- KNaNbOF5 in P4/nmm, (1 0 0) surface, 11.9 Å film: HLE16 E_vac − E_CBM 6.10 eV
- BaLaCo2O5 in P4/mmm: DFT (r2SCAN) magnetization M 0.65 Bohr magnetons per atom
- SnSe in I4/mmm, (1 1 0) surface, 9.1 Å film: DFT (r2SCAN) average nearest-neighbor distance 2.686 Å, separation of the film's two opposite outermost atomic planes 5.829 Å, minimum distance between any two atoms 2.625 Å
- Ag2CuSbSe4 in I-42m, (1 0 0) surface, 14.3 Å film: BEEF-vdW (remark: doubtful: it includes the strain energy of another functional's geometry) surface formation energy 0.40 J/m²
- BiInSb2Se6 in Cm, atomically thin sheet, 2 layers: r2SCAN+D4 (remark: doubtful) ionisation energy 5.37 eV
- TaMoS3Se in P-3m1, neutral Ta antisite on the Mo site, 36-atom cell: DFT (r2SCAN) D(E) averaged from about 0.4 eV below to about 0.4 eV above E_F 0.403 states/eV per atom
- TiNi2 in P63/mmc, (10-10) surface, 12.2 Å film: hybrid DFT (HSE06) D(E) averaged from about 0.2 eV below to about 0.2 eV above E_F 0.765 states/eV per atom
- Hf4C2AsTe in P-6m2, N-on-C substitution, 1 in 8: DFT-PBEsol D(E) averaged from about 0.4 eV below to about 0.4 eV above E_F 0.286 states/eV per atom
- CaLaAgTe3 in P21/m: MACE-MPA-0+D3(BJ) (machine-learned potential) mean atomic volume 29.9 Å³ per atom
- Fe2Co in P-3m1, (11-20) surface, 7.9 Å film: hybrid DFT (HSE06) (remark: doubtful: it includes the strain energy of another functional's geometry) surface formation energy 2.35 J/m²
- ordered Si0.5Ge0.5 in C2, neutral Si vacancy (site 1 of 3), 30-atom cell, Ge-rich: hybrid DFT (HSE06) (remark: doubtful: it includes the strain energy of another functional's geometry) E_form 3.77 eV
- Hf3ZrCN2 in R3m, Cl-on-N substitution (next to 6 Hf), 1 in 8: DFT (LDA) D(E) averaged from about 0.4 eV below to about 0.4 eV above E_F 0.426 states/eV per atom
- TaMo3 in P4/mmm, neutral Ta-on-Mo antisite (site 2 of 4), 32-atom cell: DFT (r2SCAN) D(E) averaged from about 0.4 eV below to about 0.4 eV above E_F 0.478 states/eV per atom
- Ca2HfO4 in Pbam, (1 0 0) surface, 8.5 Å film: DFT (r2SCAN) E_vac − E_CBM 3.13 eV
- ordered Sb2Se0.5Te2.5 in R3m, Sn-on-Sb substitution (site 2 of 4), 1 in 16: r2SCAN+D3(BJ) lattice constant a 4.223 Å, c 60.98 Å, average distance from the impurity site to the 6 nearest atoms 3.031 Å, change in average atomic volume -0.921 %
- Nb3W4Mo4 in C2/m: DFT (r2SCAN) D(E) averaged from about 0.4 eV below to about 0.4 eV above E_F 0.456 states/eV per atom
- Pd2Al, (001) film, about 15 Å thick, with Au for the outermost Pd: LDA (VWN) (remark: doubtful) D(E) averaged from about 0.2 eV below to about 0.2 eV above E_F 0.357 states/eV per atom
- YMn2GeSi, slab cut parallel to the (100) plane, about 8 Å thick, with Cr for the outermost Mn: AM05 D(E) averaged from about 0.2 eV below to about 0.2 eV above E_F 0.635 states/eV per atom, spin polarization ratio near the Fermi energy -25.24 %, largest local magnetic moment (spin contribution) 3.036 μ_B
- Co2ZrGe2 in I4/mmm, (100) surface, 3.8 Å film: HISS+SOC work function Φ 4.19 eV
- Ti6NO in P-31c, (10-11) surface, 8.0 Å film: r2SCAN+D3(BJ) (remark: doubtful: it includes the strain energy of another functional's geometry) surface formation energy 2.82 J/m²
- Au3Al2 in Pnma, (1 0 0) surface, 11.9 Å film: r2SCAN+D4 work function Φ 4.41 eV
- ordered Sr0.5Ca0.5Mg2O3 in C2/m: DFT (r2SCAN) CBM effective mass 0.43 m_e
- CoCu2Al8 in C2/m: MS-B86bl D(E) averaged from about 0.4 eV below to about 0.4 eV above E_F 0.311 states/eV per atom
- Fe4ZnGa in C2/m, (0 1 0) surface, 6.0 Å film: hybrid DFT (HSE06) magnetization M 1.92 Bohr magnetons per atom